First-principles data

Formula & Symmetry & System & Functional & Remark & Result \\
\hline
clean hexagonal La₂O₃(0001) & - & surface O atom (bonded to 2 La, and to Mo of the adsorbate; 1.0 Å above the adsorbate-free surface's top heavy atom) beside intact adsorbed MoF6, adsorbate coverage of 0.83 per nm² & r2SCAN+rVV10 & partly dissociated, with a bond stretched by over 18%; at best metastable, as a reacted form is lower; a bond of the surface opens & shortest bond length O-La 2.62 Å; longest bond length O-La 2.70 Å; bond length O-Mo (to the adsorbate) 1.74 Å \\
Si₄O₅N₂/Si(001) & - & Si atom (bonded to 2 O at 1.64 to 1.67 Å, 1 N at 1.73 Å and 1 Si at 2.42 Å; 1.5 Å from the defect's centre; 1.5 Å into the amorphous Si4O5N2 from the interface) at an N vacancy (charge 0; spin moment 1 μB; 0.4 Å into the amorphous Si4O5N2 from the interface) in a stack & HSE06 ΔSCF & atoms' shifts narrowly missed their lab check; one small model of the interface; the mean of any spin-split line; the frozen core made Si's shifts 12% too large in test molecules & core-level Si 2p binding-energy shift (relative to the same atom without the defect) -0.48 eV \\
a-InGaO (In:Ga = 2:1) & - & Ga atom (bonded to 4 O at 1.81 to 1.92 Å), quenched, defect-free, sample ID 3 & r2SCAN with semicore states & such values missed their lab check; a learned potential made the glass & quadrupole coupling C_Q of ⁷¹Ga 19.5 MHz \\
Si(100) 2×1 with both atoms of every dimer bearing one Br & - & etch step (*Si)2SiBr2 → the surface without it + SiBr2(g) (SiBr2 leaving; once the site has reacted with 1 Br2), A = 1.18 nm² per surface cell & HSE06-D3(BJ)//r2SCAN+rVV10 & r2SCAN+rVV10 missed its lab check on desorption; includes the strain of a crowded layer; one ligand starts as a bridge to another atom; other bonds change too & desorption energy of the gaseous product 0.55 eV \\
a-InGaO (In:Ga = 3:1) & - & Ga atom (neighbours O at 1.86, 1.98, 1.98, 1.98 and 2.03 Å; nearest metal In at 2.83 Å), quenched, defect-free, sample ID 7 & HSE06 ΔSCF on r2SCAN geometries & not checked against measurements; a learned potential made the glass & core-level Ga 2p binding-energy shift (relative to its element's mean in the defect-free film) 0.23 eV \\
GaP (F-43m) with C replacing 3.12% of the Ga atoms (7.7×10²⁰ cm⁻³) & - & periodic neutral impurities, r2SCAN lattice of the undoped host, spin-orbit coupling neglected & DFT-r2SCAN & not checked against measurements & theoretical mean energy of the impurity band in the gap (above the valence band edge) 1.39 eV; theoretical bottom of the impurity band in the gap (above the valence band edge) 0.92 eV; theoretical top of the impurity band in the gap (above the valence band edge) 1.52 eV; filling of the impurity band in the gap 50 %; share on C of the impurity band in the gap 18 %; share on C's neighbors of the impurity band in the gap 32 % \\
Sc in place of Al paired with a vacancy of N at the 180° domain wall on (21-30) in wurtzite AlN & - & an IDB* with a kink every 2½ cells, whose step moves those kinks, charge +1, defect at (0.333, 0.667, 0) and (-0.333, 0.333, 0) of the non-polar parent's cell, one defect per 123 Å² of wall & r2SCAN+rVV10 & - & shortest bond of Sc (at its best place at the wall) 2.01 Å; Bader charge of Sc (at its best place at the wall) 1.81 e; shortest bond of Sc (in its preferred domain) 2.01 Å; Bader charge of Sc (in its preferred domain) 1.80 e \\
GaN with dual cation substitution by Mg (16.7%) and Ge (16.7%) in the layered-hexagonal (h-BN-type) phase, layers held planar & - & relaxed lattice parameters and positions (zero stress), one Ga₃₂Mg₈Ge₈N₄₈ SQS, no configurational averaging & DFT (LDA) & the same calculation in HSE06 missed its lab check & theoretical band gap (counting any defect levels) 1.15 eV \\
gaseous SiI4 & - & name: silicon tetraiodide & binary-encounter-Bethe (BEB) theory on G0W0 levels//ωB97X-D3(BJ) & not checked against measurements & electron-impact ionization rate coefficient (Maxwellian electrons, kT = 2 eV) 1.3e-15 m³/s; electron-impact ionization rate coefficient (Maxwellian electrons, kT = 3 eV) 9.6e-15 m³/s; electron-impact ionization rate coefficient (Maxwellian electrons, kT = 5 eV) 5.4e-14 m³/s; electron-impact ionization rate coefficient (Maxwellian electrons, kT = 10 eV) 2.3e-13 m³/s \\
monoclinic ZrO2 & P21/c & Cr on Zr's site, charge +1, spin 1/2, about C1 symmetry, nucleus: Cr with 6 O at 1.62 to 2.28 Å, part of the defect and with the most spin & DFT-HSE06 & transition-metal guests' couplings missed their lab check; the orbital term is left out, and may be large & isotropic ⁵³Cr hyperfine coupling a 26.9 MHz; axial ⁵³Cr hyperfine coupling b (A∥ = a + 2b) 27.5 MHz \\
low quartz (silicon(IV) oxide) & - & Mg_Si-As_Si complex, energetically preferred configuration in each charge state & HSEsol & the supercell may bias an open shell's anisotropy; not checked against measurements & lowest principal value of the elastic dipole (positive if it expands the crystal) (charge 0) -3.6 eV; middle principal value of the elastic dipole (positive if it expands the crystal) (charge 0) 3.2 eV; highest principal value of the elastic dipole (positive if it expands the crystal) (charge 0) 12.1 eV \\
HfC & Fm-3m & dissolved Sc, rich limits set by the pure elements or spontaneous vacancies, ignoring other compounds & PBEsol on r2SCAN geometries & the same calculation in r2SCAN missed its lab check; this route is in doubt & equilibrium activation energy of diffusion by Hf vacancies, from its most stable site (Hf-rich) 13.24 eV; equilibrium activation energy of diffusion by Hf vacancies, from its most stable site (C-rich) 12.02 eV \\
aqueous equilibrium [WO3(H2SiO4)]²⁻ + H4SiO4 + H2O ⇌ [WO2(H2SiO4)(H3SiO4)(OH)(H2O)]²⁻ & - & ligand, in any protonation state: silicate & ωB97M-V/SMD//B3LYP-D4 with no outer waters & not checked against measurements, and ωB97M-V/SMD's mean absolute error on binding constants is 9.3 log units & log10 of the equilibrium constant at 25 °C 1.3; standard Gibbs energy of reaction at 25 °C -7.3 kJ/mol \\
reaction HI* → H* + I* on Ru(0001) precovered with 1.9 (Cp) per nm² & - & lateral cell area: 1.59 nm² & harmonic transition-state theory on optB88-vdW//rev-vdW-DF2 & the same calculation in rev-vdW-DF2 missed its lab check on clean surfaces' barriers; any barrier to entering the layer is left out & log10 of the reaction probability per collision from the gas (300 °C, if the layer doesn't block it) 0.0 \\
aluminium nitride (AlN) & - & Sb_N, charge +2, spin 1, about Cs symmetry, nucleus: Al with 3 N at 1.83 to 1.86 Å and 1 Sb at 2.48 Å, 2.48 Å from the atom with the most spin, mean of 2 alike & DFT-HSE06 & - & quadrupole coupling eQVzz/h of ²⁷Al 17.2 MHz; field-gradient asymmetry η 0.22; net spin on the atom (in its Voronoi cell) 0.100 electrons; net s spin on the atom (in its PAW sphere) 0.001 electrons; net p spin on the atom (in its PAW sphere) 0.023 electrons; net d spin on the atom (in its PAW sphere) 0.014 electrons \\
clean m-HfO₂(001) & - & surface Hf atom (bonded to 5 O, and to F of the adsorbate; 0.9 Å below the adsorbate-free surface's top heavy atom; one of 3 alike) beside reacted ClF3 (split into ClF (on O) and 2 × F (on Hf)), adsorbate coverage of 0.95 per nm² & HSE06 ΔSCF on r2SCAN+rVV10 geometries & its lab check passed, but had no case like this; the surface is metastable, as it has a lower form; other products may be lower; less sure for a transition metal in a compound & core-level Hf 4f7/2 binding-energy shift (relative to the substrate's own line) 0.18 eV \\